Calculated properties

At the HISS level, β-thorium disilicide(11-20) (12.3 Å thick) shows a mean density of states in a window of roughly ±0.2 eV centred on E_F of 0.434 states/eV per atom. At the mBEEF level, intermetallic Hf3RhCu2 [P4/mmm, no. 123] shows a mean density of states in a window of roughly ±0.2 eV centred on E_F of 1.028 states/eV per atom. According to r2SCAN+D3(BJ)-ATM, a (10-11)-oriented surface of AlB2 (aluminum diboride) [P6/mmm, no. 191] (6.1 Å thick) has a mean density of states in a window of roughly ±0.2 eV centred on E_F of 0.271 states/eV per atom. According to DFT (PBEsol), intermetallic Ti3GaAl2(100) [C2/m, no. 12] (4.2 Å thick) has a mean density of states in a window of roughly ±0.2 eV centred on E_F of 1.471 states/eV per atom. At the DFT (PBEsol) level, intermetallic MoPt5(100) [Cmmm, no. 65] (7.8 Å thick) shows a mean density of states in a window of roughly ±0.2 eV centred on E_F of 1.025 states/eV per atom. At the HSEsol level, a (100)-oriented surface of zirconium vanadium selenide (ZrVSe4) [P2_1, no. 4] (11.1 Å thick) (remark: doubtful: the cells may differ in a second way, such as a distortion that only some of them made, so their differences needn't come from the stated change) shows a mean density of states in a window of roughly ±0.2 eV centred on E_F of 0.207 states/eV per atom, a DOS spin polarization near E_F of 30.34 % and a largest local spin magnetic moment μ_spin of 1.549 Bohr magnetons. At the r2SCAN+rVV10 level, the (100) surface of BaMnFeP2 [I-4m2] (3.8 Å film) shows a mean density of states in a window of roughly ±0.2 eV centred on E_F of 0.326 states/eV per atom, a DOS spin polarization near E_F of 41.24 % and a largest local spin magnetic moment μ_spin of 3.701 Bohr magnetons. According to optB88-vdW, a (110)-oriented surface of iron nickel arsenide (Fe2NiAs) [I-4, no. 82] (12.9 Å thick) has a mean density of states in a window of roughly ±0.2 eV centred on E_F of 0.868 states/eV per atom, a DOS spin polarization near E_F of -44.05 % and a largest local spin magnetic moment μ_spin of 2.605 Bohr magnetons. At the DFT (PBEsol) level, a (101)-oriented surface of vanadium molybdenum silicide (VMo4Si3) [I4/mcm, no. 140] (10.7 Å thick) shows a mean density of states in a window of roughly ±0.2 eV centred on E_F of 0.847 states/eV per atom. According to vdW-DF-C09, intermetallic HfZn8(100) [I4/mmm, no. 139] (8.3 Å thick) has a mean density of states in a window of roughly ±0.2 eV centred on E_F of 0.421 states/eV per atom. At the DFT-LDA level, scandium cobalt aluminum germanide (Sc2CoAl4Ge2) [I4/mmm, no. 139] shows a mean density of states in a window of roughly ±0.2 eV centred on E_F of 0.274 states/eV per atom. According to optB88-vdW, intermetallic BaIr2Sn2 [P4/nmm, no. 129] has a mean density of states in a window of roughly ±0.2 eV centred on E_F of 0.603 states/eV per atom. According to DFT (PBEsol), CrRh8 [I4/mmm] has a mean density of states in a window of roughly ±0.2 eV centred on E_F of 1.012 states/eV per atom, a G_VRH of 175.3 GPa, a VRH-averaged elastic modulus E of 439.0 GPa, an elastic constant C11 of 547.4 GPa, an elastic constant C12 of 120.2 GPa and an elastic constant C13 of 215.0 GPa. At the r2SCAN meta-GGA level, Zr2VN2 [C2/m] shows a mean density of states in a window of roughly ±0.2 eV centred on E_F of 0.391 states/eV per atom. According to r2SCAN meta-GGA, Zr3GeO(100) [Cmcm, no. 63] (5.3 Å thick) has a mean density of states in a window of roughly ±0.2 eV centred on E_F of 0.548 states/eV per atom. At the HSEsol level, intermetallic MnCo2Ga3(110) [P4/mmm, no. 123] (3.9 Å thick) shows a mean density of states in a window of roughly ±0.2 eV centred on E_F of 0.251 states/eV per atom, a DOS spin polarization near E_F of -19.59 % and a largest local spin magnetic moment μ_spin of 4.159 Bohr magnetons. At the HSE06 hybrid DFT level, a (10-10)-oriented slab of titanium cobalt germanide (TiCoGe) (ca. 10 Å thick, in the ordered crystal's own setting, outermost Co sites occupied by Pd) shows a mean density of states in a window of roughly ±0.2 eV centred on E_F of 0.489 states/eV per atom. According to HISS, intermetallic PdCuZnAl(110) [P4mm, no. 99] (8.6 Å thick) has a mean density of states in a window of roughly ±0.2 eV centred on E_F of 0.248 states/eV per atom. According to r2SCAN meta-GGA, the (100) surface of Zr4RhGe [I422] (13.1 Å film) has a mean density of states in a window of roughly ±0.2 eV centred on E_F of 0.985 states/eV per atom. At the DFT-LDA level, intermetallic ScNiCu(100) [Cmcm, no. 63] (7.9 Å thick) shows a mean density of states in a window of roughly ±0.2 eV centred on E_F of 0.694 states/eV per atom. According to HSE06 hybrid DFT, a (010)-oriented surface of niobium germanide (Nb5Ge) [Cmmm, no. 65] (13.5 Å thick) has a mean density of states in a window of roughly ±0.2 eV centred on E_F of 0.739 states/eV per atom. According to HSEsol, intermetallic CaNiIn2(001) [Cmcm, no. 63] (15.0 Å thick) has a mean density of states in a window of roughly ±0.2 eV centred on E_F of 0.504 states/eV per atom. At the BLYP level, intermetallic RhNiCu2(010) [C2/m, no. 12] (3.8 Å thick) shows a mean density of states in a window of roughly ±0.2 eV centred on E_F of 1.145 states/eV per atom, a DOS spin polarization near E_F of -34.30 % and a largest local spin magnetic moment μ_spin of 0.763 Bohr magnetons. According to HSEsol+SOC, a (100)-oriented surface of lutetium copper silicide (LuCu2Si2) [I4/mmm, no. 139] (7.7 Å thick) (remark: doubtful) has a mean density of states in a window of roughly ±0.2 eV centred on E_F of 0.327 states/eV per atom. According to r2SCAN meta-GGA, the (110) surface of Ti2MoCu [Fm-3m] (6.5 Å film) has a mean density of states in a window of roughly ±0.2 eV centred on E_F of 1.003 states/eV per atom. At the r2SCAN meta-GGA level, the (100) surface of Zr2Zn3 [P4/mbm] (9.7 Å film) shows a mean density of states in a window of roughly ±0.2 eV centred on E_F of 0.610 states/eV per atom. At the rVV10 level, a sheet of Ni5GeS2 [I4/mmm] (1 layer) shows a mean density of states in a window of roughly ±0.2 eV centred on E_F of 0.696 states/eV per atom. At the MVS level, intermetallic RhPt8Pd2(100) [C2/m, no. 12] (20.3 Å thick) shows a mean density of states in a window of roughly ±0.2 eV centred on E_F of 1.614 states/eV per atom. At the r2SCAN+D3(BJ) level, La5NS4(100) [R-3m, no. 166] (13.6 Å thick) shows a mean density of states in a window of roughly ±0.2 eV centred on E_F of 0.504 states/eV per atom. According to r2SCAN+SOC, intermetallic Ca6PdBi2(10-10) [P-62m, no. 189] (7.2 Å thick) has a mean density of states in a window of roughly ±0.2 eV centred on E_F of 0.513 states/eV per atom. According to MS-PBEl, intermetallic BaPtZn3(110) [Cmc2_1, no. 36] (8.1 Å thick) (remark: doubtful) has a mean density of states in a window of roughly ±0.2 eV centred on E_F of 0.321 states/eV per atom. According to HSE06 hybrid DFT, the (001) surface of AgAl [Fd-3m] (8.0 Å film) has a mean density of states in a window of roughly ±0.2 eV centred on E_F of 0.362 states/eV per atom.